{"compound": "CsNaPbF6", "space_group": "P312", "system": "neutral H interstitial, 27-atom cell, from the pure elements", "method": "TM", "remark": "doubtful: it includes the strain energy of another functional's geometry", "E_form [eV]": -0.1}
{"compound": "W2TiMoS8", "space_group": "Pmm2", "system": "neutral S vacancy (next to 2 Ti and 1 W), 24-atom cell, from the pure elements", "method": "r²SCAN-L", "remark": "doubtful: it includes the strain energy of another functional's geometry", "E_form [eV]": 2.0}
{"compound": "Ti6TaSiC4", "space_group": "P-6m2", "system": "neutral C vacancy (site 1 of 2), 48-atom cell, from the pure elements", "method": "r²SCAN+SOC", "remark": "doubtful: it includes the strain energy of another functional's geometry", "E_form [eV]": 2.6}
{"compound": "NpB2C", "space_group": "No. 166", "system": "neutral vacancy on the C sublattice, 24-atom supercell, elemental reference states", "method": "DFT-r2SCAN", "remark": "doubtful: it includes the strain energy of another functional's geometry", "E_form [eV]": 1.5}
{"compound": "Sc3Pd2In3", "space_group": "P-62m", "system": "neutral Pd vacancy, 24-atom cell, from the pure elements", "method": "AM05", "remark": "doubtful: it includes the strain energy of another functional's geometry", "E_form [eV]": 2.1}
{"compound": "ordered Sc0.4Ga0.2Al0.4N", "space_group": "No. 166", "system": "neutral Sc-on-Al antisite defect, 40-atom supercell, elemental reference states", "method": "DFT-r2SCAN", "E_form [eV]": -1.3}
{"compound": "ordered Hf0.25Zr0.75Se0.25Te1.75", "space_group": "No. 6", "system": "neutral vacancy on the Te sublattice (site 2 of 7), 24-atom supercell, elemental reference states", "method": "HSE06+D3(BJ)", "remark": "doubtful: it includes the strain energy of another functional's geometry", "E_form [eV]": 3.7}
{"compound": "Ti9VSi6", "space_group": "No. 149", "system": "neutral Ti interstitial, 32-atom supercell, elemental reference states", "method": "DFT-r2SCAN", "E_form [eV]": 2.6}
{"compound": "Ba5TaN4F2", "space_group": "No. 38", "system": "neutral N interstitial, 36-atom supercell, elemental reference states", "method": "r²SCAN+SOC", "remark": "doubtful: it includes the strain energy of another functional's geometry", "E_form [eV]": -2.9}
{"compound": "La2Ni4AlP3", "space_group": "No. 115", "system": "neutral vacancy on the La sublattice, 30-atom supercell, elemental reference states", "method": "DFT-HSE06", "remark": "doubtful: it includes the strain energy of another functional's geometry", "E_form [eV]": 5.0}
{"compound": "Hf9TiIn2", "space_group": "P4/mmm", "system": "neutral H interstitial, 24-atom cell, from the pure elements", "method": "r²SCAN+SOC", "remark": "doubtful: it includes the strain energy of another functional's geometry", "E_form [eV]": -0.7}
{"compound": "BaMgGa3", "space_group": "I-4m2", "system": "neutral B interstitial, 25-atom cell, from the pure elements", "method": "DFT-HSE06", "remark": "doubtful: it includes the strain energy of another functional's geometry", "E_form [eV]": 2.3}